First-principles data

methylated amorphous SiO2 (a model of SiOCH), with 2.8 Si-CH3 and 1.4 OH per nm², reaction OH* + PhPO3H2 → C6H6O3P* + H2O (PhPO3H2 = phenylphosphonic acid), 1.45 nm² cell, gas at 10 Pa by transition-state theory on HSE06-D3(BJ)//r2SCAN+rVV10 (remark: r2SCAN+rVV10 missed its lab check on sticking probabilities; a higher saddle may lie on the way; one patch of a glass that a learned potential made; the slab may have a lower form) → base-10 logarithm of the per-site net rate in s⁻¹ at 150 °C, assuming no competing reactions -0.5, base-10 logarithm of the per-site net rate in s⁻¹ at 250 °C, assuming no competing reactions 1.0, base-10 logarithm of the per-site net rate in s⁻¹ at 350 °C, assuming no competing reactions 0.4, base-10 logarithm of the per-site net rate in s⁻¹ at 450 °C, assuming no competing reactions 0.0
Ru(0001) (clean surface), reaction Ta(NtBu)(NMe2)3 → Ta(NtBu)(NMe2)2* + NMe2* (Ta(NtBu)(NMe2)3 = (tert-butylimido)tris(dimethylamido)tantalum) at a full inhibitor layer of butanethiol (bound by BuSH → C4H9S* + ½ H2; 5.7 per nm²), at a gas pressure of 10 Pa, in a 1.57 nm² simulation cell by transition-state theory on r2SCAN+rVV10 (remark: not checked against measurements; a surface atom is drawn up, over an unknown barrier; from a constrained structure, not a true saddle; the final products' energy is unknown; with estimated vibrations) → base-10 logarithm of the per-site net rate in s⁻¹ at 150 °C, assuming no competing reactions -83.5, base-10 logarithm of the per-site net rate in s⁻¹ at 250 °C, assuming no competing reactions -68.8, base-10 logarithm of the per-site net rate in s⁻¹ at 350 °C, assuming no competing reactions -58.8
NH-covered TiN(111) with one group on every site that the next nitrogen layer would occupy, reaction N-H* + Hf(NEtMe)4 → N-Hf(NEtMe)3* + HNEtMe (Hf(NEtMe)4 = tetrakis(ethylmethylamido)hafnium), at a gas pressure of 10 Pa, in a 1.47 nm² simulation cell by transition-state theory on rev-vdW-DF2//r2SCAN+rVV10 (remark: this method missed its lab check on sticking probabilities; from a constrained structure, not a true saddle; with estimated vibrations) → base-10 logarithm of the per-site net rate in s⁻¹ at 150 °C, assuming no competing reactions -12.3, base-10 logarithm of the per-site net rate in s⁻¹ at 250 °C, assuming no competing reactions -11.4, base-10 logarithm of the per-site net rate in s⁻¹ at 350 °C, assuming no competing reactions -10.7, base-10 logarithm of the per-site net rate in s⁻¹ at 450 °C, assuming no competing reactions -10.2
bare Cu(111), reaction [C3H7O]* + Hf(NMe2)4 → NMe2* + [C3H7O]Hf(NMe2)3 (Hf(NMe2)4 = tetrakis(dimethylamido)hafnium) at a full inhibitor layer of isopropanol (bound by iPrOH → C3H7O* + ½ H2; 3.4 per nm²), 1.48 nm² cell, gas at 10 Pa by transition-state theory on rev-vdW-DF2//r2SCAN+rVV10 (remark: not checked against measurements; from a constrained structure, not a true saddle; with estimated vibrations) → base-10 logarithm of the per-site net rate in s⁻¹ at 150 °C, assuming no competing reactions -10.6, base-10 logarithm of the per-site net rate in s⁻¹ at 250 °C, assuming no competing reactions -9.6, base-10 logarithm of the per-site net rate in s⁻¹ at 350 °C, assuming no competing reactions -8.9
W(110) (clean surface), reaction [C4H9S]* + Ta(NtBu)(NMe2)3 → NMe2* + [C4H9S]Ta(NtBu)(NMe2)2 (Ta(NtBu)(NMe2)3 = (tert-butylimido)tris(dimethylamido)tantalum) at a full inhibitor layer of butanethiol (bound by BuSH → C4H9S* + ½ H2; 6.1 per nm²), less one molecule per cell,, at a gas pressure of 10 Pa, in a 1.48 nm² simulation cell by transition-state theory on optB88-vdW//r2SCAN+rVV10 (remark: not checked against measurements; from a constrained structure, not a true saddle; the final products' energy is unknown; the reference layer relaxed to a lower form; with estimated vibrations) → base-10 logarithm of the per-site net rate in s⁻¹ at 150 °C, assuming no competing reactions -69.5, base-10 logarithm of the per-site net rate in s⁻¹ at 250 °C, assuming no competing reactions -57.5, base-10 logarithm of the per-site net rate in s⁻¹ at 350 °C, assuming no competing reactions -49.4
amorphous HfO2 with 6.7 OH per nm², reaction [C4H9S]* + HfCpCl3 → Cl* + [C4H9S]Hf(C5H5)Cl2 (HfCpCl3 = trichloro(cyclopentadienyl)hafnium) at a full inhibitor layer of butanethiol (bound by BuSH + OH* → C4H9S* + H2O; 3.3 per nm²), less one molecule per cell,, 1.19 nm² cell, gas at 10 Pa by transition-state theory on ωB97M-V//r2SCAN+rVV10 (remark: not checked against measurements; an unconfirmed saddle; one patch of a glass that a learned potential made; with estimated vibrations) → base-10 logarithm of the per-site net rate in s⁻¹ at 150 °C, assuming no competing reactions -7.8, base-10 logarithm of the per-site net rate in s⁻¹ at 250 °C, assuming no competing reactions -2.6, base-10 logarithm of the per-site net rate in s⁻¹ at 350 °C, assuming no competing reactions -0.3